First-principles data

## Se–In pair (neutral atoms, isolated), lowest-energy electronic state found
scalar-relativistic r²SCAN results
E_HOMO at R = 1.4 Å: -4.44 eV
E_HOMO at R = 1.5 Å: -4.78 eV
E_HOMO at R = 1.6 Å: -5.10 eV
E_HOMO at R = 1.8 Å: -5.63 eV
E_HOMO at R = 2 Å: -6.01 eV
E_HOMO at R = 2.2 Å: -6.04 eV

## breaking of the W-O bond in a cluster model of WO₃, WO₂(OH)-OWO₂OH, on reaction with OH⁻ in the aqueous phase, hydrolysis reaction, 2 additional explicit waters, etchant concentration 1 mol/L
ωB97M-V/C-PCM//B3LYP-D4 results
remark: this method missed its lab check; the change with temperature is unreliable; the metal has fewer neighbors than in many solids, so may react far more easily than its film; the metal may hold too few waters; ωB97M-V's barriers on metals are below measured ones; forms with a further bridge, which can be much lower, were left out
log10 k (Eyring, per bond, k in s⁻¹, 80 °C, 1 M etchant): 12.9

## H adsorbed on clean Ni(111), coverage 19.2 nm⁻², reaction 1/2 H2(g) → H(surface), surface unit cell of 0.62 nm²
rev-vdW-DF2//r²SCAN+rVV10 results
remark: r2SCAN+rVV10 missed its lab check; its electronic state is in doubt
integral reaction energy at this coverage, averaged from zero coverage: -0.51 eV
incremental reaction energy, averaged from 14.4 per nm² up to this coverage: -0.48 eV

## O adsorbed on clean W(110), coverage 4.7 nm⁻², surface unit cell of 0.85 nm²
r²SCAN+rVV10 results
broken backbonds per supercell: 0.0

## low-density a-InGaZnO₄ (ρ = 5.24 g/cm³), In atom (bonded to 6 O; to 5 O without the defect; 1.99 Å from the defect) at an O vacancy (charge +2; the missing O was bonded to 2 In and 1 Zn; nearest metals In at 2.0 Å, In at 2.1 Å, Zn at 2.3 Å, Ga at 3.1 Å and Zn at 3.2 Å)
LAK on r²SCAN geometries results
remark: such values missed their lab check, which had only other elements; a learned potential made the glass; includes a lasting rearrangement of the glass
indium-115 quadrupolar coupling C_Q: 341 MHz

## Hf-doped SrTiO₃ perovskite (1 Hf replacing Ti per 8 f.u.), relaxed to zero stress
DFT-PBEsol results
remark: not checked against measurements
E_form from 0.875 perovskite-type SrTiO₃ and 0.125 perovskite-type SrHfO₃: 35.0 meV per formula unit

## the gas-phase dissociative electron attachment e⁻ + MnI(CO)3 → Mn(CO)3 + I⁻
PBE0-D3(BJ)//ωB97X-D3(BJ) results
remark: not checked against measurements; the double hybrid and the other functionals disagree; a ground state's spin is unsure
thermochemical threshold at 0 K: -0.25 eV

## bare Mo(110), C atom (in C2H5S; bonded to 2 H, C and S) of the adsorbed product of the step EtSH → SEt* + H* (EtSH dissociates at a bond to H), coverage 0.89 per nm²
PBEsol ΔSCF on r²SCAN+rVV10 geometries results
remark: not checked against measurements; the product may have lower forms
core-level C 1s binding-energy shift (relative to C bonded to 2 H, C and S in gaseous EtSH, after adding the adsorbate-free surface's work function): -1.87 eV